Zn3Se2Te (P3m1) by PBEsol+U+D4 (remark: doubtful) => relative permittivity εr (electronic contribution, averaged over directions) 7.899, long-wavelength refractive index n∞ averaged over polarisation directions 2.811
Zn3CdS4 (R3m), at 0.5 gigapascals by r2SCAN+rVV10 => volume per atom 21 Å^3/atom
V2YLaO8 (I-4), under biaxial strain of -3% in the (100) plane, other dimensions fixed by r2SCAN => E(ε) − E(0) 24.15 meV/atom, half-trace of the in-plane stress tensor (compression negative) -10.95 GPa
Sn2Sc6SiTe3 (C2/m) by HSE06 => calculated bandgap 0.0 eV
PtIrMo4Nb2 (Pm) by PBEsol => mean density of states in a window of roughly ±0.2 eV centred on EF 1.135 states/eV per atom, isotropic shear modulus μ (Hill approximation) 102.0 GPa, Hill-averaged Young's modulus 271.8 GPa, Voigt-Reuss-Hill Poisson ratio ν_VRH 0.332, aggregate compressional wave velocity VP 5.666 km s⁻¹, transverse elastic wave velocity in the polycrystal 2.839 km s⁻¹
NaBeAs (P63/mmc) by SCAN => calculated bandgap 1.6 eV
Al2BiLaO6 (R3) by CAM-B3LYP+SOC => calculated bandgap 7.0 eV
La2N (P4/mmm) by PBEsol => mean density of states in a window of roughly ±0.2 eV centred on EF 0.771 states/eV per atom, average band velocity magnitude at EF 4.651 10⁵ m/s, isotropic shear modulus μ (Hill approximation) 44.50 GPa, Hill-averaged Young's modulus 112.5 GPa, C11 139.4 GPa, C12 52.50 GPa
Nb3AsP2 (Fdd2) by GAM => isotropic shear modulus μ (Hill approximation) 113.2 GPa, Hill-averaged Young's modulus 282.0 GPa, Voigt-Reuss-Hill Poisson ratio ν_VRH 0.245, aggregate compressional wave velocity VP 6.733 km s⁻¹, transverse elastic wave velocity in the polycrystal 3.913 km s⁻¹, Debye characteristic temperature from elastic data 517.8 K
CV2 (P-3m1) by LDA => mean density of states in a window of roughly ±0.2 eV centred on EF 0.562 states/eV per atom
Rb3CuI2 (Immm) by PBEsol => transverse elastic wave velocity in the polycrystal 1.185 km s⁻¹, Debye characteristic temperature from elastic data 109.4 K
Pb4Ge3Sn (P3m1) by PBEsol => volume per atom 33 Å^3/atom
TiAg3F7 (Cm) by r2SCAN => average nearest-neighbor distance at the 7-coordinate Ti site 1.947 angstrom
Mg2CaSr3 (P4/mmm) by LDA => mean density of states in a window of roughly ±0.2 eV centred on EF 0.996 states/eV per atom
PdKCsC2 (P3m1) by LDA => lowest q = 0 optical phonon frequency ν_opt (minus sign if imaginary) 36.86 cm^-1, relative permittivity εr (electronic contribution, averaged over directions) 5.453, long-wavelength refractive index n∞ averaged over polarisation directions 2.335
MgCd4SeTe4 (Imm2) by PBEsol => volume per atom 33 Å^3/atom